Calculated properties

DFT-r2SCAN gives Ca3Al2Te2O12(001) surface (P1) (remark: may be polar) a surface energy of 1.68 J/m².

DFT-r2SCAN gives Nb2GaN(010) surface (Cmcm) a WF of 4.81 eV.

DFT-HSE06 predicts that In6As2Se5S (Cm) has a computed E_gap of 1.39 eV.

r2SCAN, with faces that a learned potential relaxed and DFT didn't gives Sc4In2N3 (P-3m1) a formation energy of a 5 nm nanoparticle from MLIP-relaxed slabs (no DFT relaxation) of -1.400 eV atom⁻¹.

DFT-r2SCAN gives VTcSi4(101) surface (P2_1/m) a surface energy of 2.21 J/m².

DFT-r2SCAN predicts that ZrMnAl(013) surface (Imma) has a WF of 3.83 eV.

DFT-r2SCAN predicts that Sc2CoIrSi2 (Pmc2_1) (remark: the magnetic order is undecided) has a largest site-resolved magnetic moment of 0.60 μB, a net magnetization of 0.00 T, a modulus of the electron spin polarization P(E_F) of 0.00 % and an E(lowest non-FM order) − E(FM) of -4 meV per magnetic atom.

DFT-r2SCAN gives Ta5S2 (I4/mmm) a calculated density of 13.24 g cm⁻³, a cohesive energy E_c of 7.12 eV atom⁻¹ and a DOS(E_F) of 0.442 per eV per atom.

DFT-HSE06 gives SnSeS (F-43m) a computed E_g^dir of 1.43 eV.

DFT-r2SCAN predicts that the (0001) surface of Ti8P9 (P-3m1) has a surface energy of 0.84 J/m².

DFT-r2SCAN predicts that Ga2HfSe2S2 (P-3m1) has an enthalpy of formation of -1.16 eV atom⁻¹.

DFT-r2SCAN predicts that CuPt-ordered Ga0.5Al0.5As(10-11) surface (R3m) (remark: may be polar) has a surface energy of 1.00 J/m².